## isolated Ga⁰–Au⁰ atom pair, vs. E_cm, classical scattering on the repulsive part of V(r), lowest state found
scalar-relativistic MP2 results
remark: not checked against measurements
transport cross section at 100 eV: 4.70 Å²
transport cross section at 300 eV: 3.07 Å²

## isolated Nb⁰–Mo⁰ atom pair, vs. E_cm, classical scattering on the repulsive part of V(r), lowest state found
scalar-relativistic CCSD(T) results
remark: not checked against measurements; less sure, as one determinant describes the pair poorly
transport cross section at 100 eV: 4.38 Å²
transport cross section at 300 eV: 2.98 Å²
transport cross section at 1000 eV: 1.73 Å²
transport cross section at 3000 eV: 0.905 Å²

## isolated Mn⁰–Cu⁰ atom pair, vs. E_cm, classical scattering on the repulsive part of V(r), lowest state found
scalar-relativistic r²SCAN results
remark: not checked against measurements
transport cross section at 100 eV: 3.26 Å²
transport cross section at 300 eV: 1.98 Å²
transport cross section at 1000 eV: 1.06 Å²
transport cross section at 3000 eV: 0.560 Å²

## an isolated pair of neutral H and As atoms, lowest electronic state found, classical scattering by the repulsive part of the potential, by centre-of-mass energy
scalar-relativistic PBE0 results
remark: not checked against measurements
transport cross section at 100 eV: 0.885 Å²
transport cross section at 300 eV: 0.382 Å²
transport cross section at 1000 eV: 0.135 Å²
transport cross section at 3000 eV: 0.0427 Å²

## an isolated pair of neutral Fe and Nb atoms, lowest electronic state found, classical scattering by the repulsive part of the potential, by centre-of-mass energy
scalar-relativistic ωB97M-V results
remark: not checked against measurements
transport cross section at 100 eV: 3.50 Å²
transport cross section at 300 eV: 2.31 Å²
transport cross section at 1000 eV: 1.35 Å²
transport cross section at 3000 eV: 0.707 Å²

## isolated Ga⁰–Nb⁰ atom pair, vs. E_cm, classical scattering on the repulsive part of V(r), lowest state found
scalar-relativistic LDA results
remark: not checked against measurements
transport cross section at 100 eV: 4.19 Å²
transport cross section at 300 eV: 2.60 Å²
transport cross section at 1000 eV: 1.42 Å²
transport cross section at 3000 eV: 0.767 Å²

## isolated Zr⁰–Bi⁰ atom pair, vs. E_cm, classical scattering on the repulsive part of V(r), lowest state found
scalar-relativistic CCSD(T) results
remark: not checked against measurements; less sure, as one determinant describes the pair poorly
transport cross section at 100 eV: 5.95 Å²
transport cross section at 300 eV: 3.74 Å²
transport cross section at 1000 eV: 2.10 Å²
transport cross section at 3000 eV: 1.16 Å²

## isolated Cs⁰–Hf⁰ atom pair, vs. E_cm, classical scattering on the repulsive part of V(r), lowest state found
scalar-relativistic MP2 results
remark: not checked against measurements; less sure, as one determinant describes the pair poorly
transport cross section at 100 eV: 5.98 Å²
transport cross section at 300 eV: 3.78 Å²

## isolated Re⁰–Au⁰ atom pair, vs. E_cm, classical scattering on the repulsive part of V(r), lowest state found
scalar-relativistic Hartree-Fock results
remark: not checked against measurements
transport cross section at 100 eV: 5.66 Å²
transport cross section at 300 eV: 3.73 Å²
transport cross section at 1000 eV: 2.24 Å²
transport cross section at 3000 eV: 1.32 Å²

## an isolated pair of neutral O and Ca atoms, lowest electronic state found, classical scattering by the repulsive part of the potential, by centre-of-mass energy
scalar-relativistic ωB97M-V results
remark: not checked against measurements
transport cross section at 100 eV: 2.06 Å²
transport cross section at 300 eV: 1.22 Å²
transport cross section at 1000 eV: 0.560 Å²
transport cross section at 3000 eV: 0.223 Å²

## isolated Co⁰–Au⁰ atom pair, vs. E_cm, classical scattering on the repulsive part of V(r), lowest state found
scalar-relativistic PBE0 results
remark: not checked against measurements
transport cross section at 100 eV: 4.41 Å²
transport cross section at 300 eV: 2.81 Å²
transport cross section at 1000 eV: 1.61 Å²
transport cross section at 3000 eV: 0.904 Å²

## an isolated pair of neutral Sb and Os atoms, lowest electronic state found, classical scattering by the repulsive part of the potential, by centre-of-mass energy
scalar-relativistic ωB97M-V results
remark: not checked against measurements
transport cross section at 100 eV: 5.68 Å²
transport cross section at 300 eV: 3.72 Å²
transport cross section at 1000 eV: 2.14 Å²
transport cross section at 3000 eV: 1.21 Å²

## an isolated pair of neutral Rb and Ag atoms, lowest electronic state found, classical scattering by the repulsive part of the potential, by centre-of-mass energy
scalar-relativistic Hartree-Fock results
remark: not checked against measurements
transport cross section at 100 eV: 4.86 Å²
transport cross section at 300 eV: 3.09 Å²
transport cross section at 1000 eV: 1.75 Å²
transport cross section at 3000 eV: 0.913 Å²

## isolated S⁰–Hg⁰ atom pair, vs. E_cm, classical scattering on the repulsive part of V(r), lowest state found
scalar-relativistic ωB97M-V results
remark: not checked against measurements
transport cross section at 100 eV: 4.21 Å²
transport cross section at 300 eV: 2.64 Å²
transport cross section at 1000 eV: 1.44 Å²
transport cross section at 3000 eV: 0.733 Å²

## an isolated pair of neutral Fe and Tc atoms, lowest electronic state found, classical scattering by the repulsive part of the potential, by centre-of-mass energy
scalar-relativistic ωB97M-V results
remark: not checked against measurements
transport cross section at 100 eV: 3.55 Å²
transport cross section at 300 eV: 2.33 Å²
transport cross section at 1000 eV: 1.35 Å²
transport cross section at 3000 eV: 0.722 Å²

## isolated Mg⁰–Co⁰ atom pair, vs. E_cm, classical scattering on the repulsive part of V(r), lowest state found
scalar-relativistic CCSD(T) results
remark: not checked against measurements; less sure, as one determinant describes the pair poorly
transport cross section at 100 eV: 2.78 Å²
transport cross section at 300 eV: 1.63 Å²
transport cross section at 1000 eV: 0.764 Å²
transport cross section at 3000 eV: 0.351 Å²